B₃IrV in Cmcm, orthorhombic, 193Ir Mössbauer parameters | r2SCAN | isomer shift at Ir nuclei with respect to a metallic Ir absorber: -0.88 mm/s
GeNbRhRu in I4̄m2, tetragonal | r2SCAN | ΔHf: -0.47 eV/atom
La₂O₅Pd in I4/m, tetragonal | r2SCAN | n(La 5d) per atom summed over filled states: 1.1 | EF-referenced center of mass of the occupied La 5d partial DOS: -2.58 eV | n(La 4f) per atom summed over filled states: 0.2 | EF-referenced center of mass of the occupied La 4f partial DOS: -1.52 eV | n(Pd 4d) per atom summed over filled states: 8.0 | EF-referenced center of mass of the occupied Pd 4d partial DOS: -3.78 eV
CdCeI₆ in P3̄1m, trigonal | r2SCAN+rVV10 | electric field gradient Vzz at Cd: -1.43 ×10²¹ V/m² | (Vxx − Vyy)/Vzz at the Cd site: 0.01 | electric field gradient Vzz at I: 21.6 ×10²¹ V/m² | (Vxx − Vyy)/Vzz at the I site: 0.93 | absolute value of eQV_zz/h at the iodine nucleus: 359 MHz | frequency of the uppermost I NQR line: 96.2 MHz
Mn₂O₁₂P₃ in R3̄, rhombohedral | r2SCAN+U | electric field gradient Vzz at P: 1.29 ×10²¹ V/m² | (Vxx − Vyy)/Vzz at the P site: 0.51
AuEuLuTe₃ in P2₁/m, monoclinic | r2SCAN+rVV10 | net magnetic moment μ: 1.16 μ_B/atom
Ba₂BiO₁₁V₃ in P2₁/c, monoclinic | r2SCAN | me* (DOS): 7.7 m0 | Nc at 300 K: 5.3e+20 cm⁻³ | energy offset of the second conduction band from the first: 0.00 eV | hole mass: 13 m0 | m*_DOS,h: 12 m0 | 300 K effective density of valence-band states NV: 9.8e+20 cm⁻³
Ag₂CaSi₂ in P4/nmm, tetragonal | r2SCAN | ε2^inter(0.5 eV): 61 | ε2^inter(0.75 eV): 29 | ε2^inter(1 eV): 23 | ε2^inter(1.25 eV): 22 | ε2^inter(1.5 eV): 22 | ε2^inter(2 eV): 7.7
Br₆OsRb₂ in I4/mmm, tetragonal | r2SCAN+rVV10 | magnitude of the spin contribution to the osmium magnetic moment in the presence of SOC: 1.10 Bohr magnetons
Ge₂K₂O₇Pb₂ in P3̄, trigonal | r2SCAN | C15: 0.9 GPa
Fe₅IrRh₄ in P4/mmm, tetragonal | r2SCAN | ε2^inter(3 eV): 25 | ε2^inter(5 eV): 7.0
Au₆CaZn₃ in P1, triclinic | r2SCAN | avg. Im ε_inter for λ from 800 to 2500 nm: 61